At the r²SCAN level, AgCo4Nb2Ti (C2/m, No. 12) (remark: doubtful) shows a V/N of 13.8 Å^3/atom.

According to r2SCAN+D4, the (11-20) facet of BiCsSTe (R3m, No. 160) (13.0 Å thick film) has a surface energy γ of 0.28 J/m2.

At the r²SCAN level, Pt substituting for Al in double perovskite Sr2AlTaO6 (Fm-3m) (1 in 4) (remark: doubtful) shows a M_tot per cell of 0.481 μ_B and a largest on-site spin moment of 0.314 μ_B.

According to r2SCAN+rVV10, neutral V_Au in AuYO2 (R-3m, No. 166) (supercell size: 28 atoms) has a M_tot per cell of 1 μ_B and a largest on-site spin moment of 0.080 μ_B.

At the r²SCAN level, RuZr2Si2 (Immm, No. 71) shows a V/N of 16.7 Å^3/atom.

At the HSE level, neutral C_i in PdRhV6 (Pm-3, No. 200) (32-atom simulation cell, with respect to the elemental phases) (remark: doubtful: it includes the strain energy of another functional's geometry) shows a ΔEf of 1.01 eV.

At the r2SCAN+D3(BJ) level, the (001) surface of YBiO4 (P2/c) (5.4 Å film) shows an electron affinity (EA) of 5.60 eV.

According to r²SCAN, the (001) surface of CrSi (P4/nmm) (10.3 Å film) has a total magnetic moment per atom of 0.70 μB per atom.

According to r2SCAN+D3(BJ), Al_Si in Ti4Si2CN (P-3m1, No. 164) (1/8 substitution) has an energy of substitution of 0.27 eV.

At the MS1 level, the (010) surface of ScTi2N2 (Immm) (8.2 Å film) shows a work function Φ of 2.88 eV.

According to GGA-PBEsol, neutral Kr_i in Au3RbSi (R3, No. 146) (35-atom simulation cell, with respect to the elemental phases) has a ΔEf of 2.82 eV.

At the HSE level, the (100) facet of W2Nb (Cmmm, No. 65) (9.5 Å thick film) shows a density of states N(E) averaged over approximately EF ± 0.2 eV of 0.683 states/eV per atom.

According to HSE, the (001) facet of In2PdCa (Cmcm, No. 63) (15.5 Å thick film) (remark: doubtful: it includes the strain energy of another functional's geometry) has a surface energy γ of 1.13 J/m2.

At the vdW-DF3-opt1 level, NiSiP2 (P3m1) shows a density of states N(E) averaged over approximately EF ± 0.4 eV of 0.371 states/eV per atom.

At the HISS level, the (010) surface of In2AlNP2 (Imm2) (5.9 Å film) shows an electron affinity (EA) of 4.24 eV.

According to r2SCAN+SOC, neutral V_C in AlTa2TiC2 (P63/mmc, No. 194) (supercell size: 48 atoms) has a density of states N(E) averaged over approximately EF ± 0.4 eV of 0.270 states/eV per atom.